Simulation summary

phonons at Γ and the response to a field (r2SCAN+rVV10) gives triclinic Br$_2$NbSe$_2$ [P$\bar{1}$, #2] an AMSET input static dielectric constant ε$_0$ of 7.3 and an effective polar-mode energy E$_{po}$ of 22 meV.

phonons at Γ and the response to a field (r2SCAN+rVV10) predicts that Lu2SeS2 [Immm] has an AMSET input static dielectric constant ε$_0$ of 13.7 and an effective polar-mode energy E$_{po}$ of 32 meV.

phonons at Γ and the response to a field (r2SCAN) gives monoclinic BBrMg$_2$N$_2$ [C2/c, #15] an AMSET input static dielectric constant ε$_0$ of 9.0 and an effective polar-mode energy E$_{po}$ of 36 meV.

phonons at Γ and the response to a field (r2SCAN) predicts that tetragonal magnesium mercury telluride MgHgTe$_2$ [I$\bar{4}$2d, #122] (temperature: 600, bands: hse06, carriers: electrons, doping: 19) has an AMSET input static dielectric constant ε$_0$ of 13.3 and an effective polar-mode energy E$_{po}$ of 13 meV.

phonons at Γ and the response to a field (r2SCAN) gives MgGeP2 [I-42d] an AMSET input static dielectric constant ε$_0$ of 10.6 and an effective polar-mode energy E$_{po}$ of 49 meV.

phonons at Γ and the response to a field (r2SCAN) gives La3Au3Sb4 [I-43d] an AMSET input static dielectric constant ε$_0$ of 28.7 and an effective polar-mode energy E$_{po}$ of 13 meV.

phonons at Γ and the response to a field (r2SCAN+U) gives tetragonal O$_3$PbTi [P4mm, #99] an AMSET input static dielectric constant ε$_0$ of 39.2 and an effective polar-mode energy E$_{po}$ of 63 meV.

phonons at Γ and the response to a field (r2SCAN) gives orthorhombic lanthanum indium oxide La$_3$InO$_6$ [Cmc2$_1$, #36] an AMSET input static dielectric constant ε$_0$ of 17.7 and an effective polar-mode energy E$_{po}$ of 59 meV.